Simulation summary

Crystal & Case & Functional & Remark & Result \\
\hline
layered hexagonal (held flat) Al0.67Sc0.33N with As on 2.08% of the anion sites & stress-free, one quasi-random Al32Sc16N47As cell & r2SCAN+rVV10 & the same calculation in HSE06 missed its lab check & calculated band gap E$_g$ (counting any defect levels) 1.46 eV \\
amorphous In-Ga-Zn oxide (In:Ga:Zn = 2:1:3) & O atom (bonded to 3 In and 1 Zn; 2.79 Å from the defect) at an O vacancy holding one H (charge +1; as H on metal; the missing O was bonded to 2 In and 2 Zn; nearest metals Zn at 2.0 Å, In at 2.3 Å, In at 2.3 Å, Zn at 3.0 Å and Zn at 3.1 Å) & DFT-r2SCAN & not checked against measurements; a learned potential made the glass; without the cell's charged background, about 0.2 eV higher per unit of positive charge; with the core hole its sign may differ & initial-state O 1s binding energy relative to the average for oxygen in the defect-free film 0.04 eV; initial-state O 1s core-level shift (CLS) from the same atom's binding energy in the pristine structure 0.20 eV \\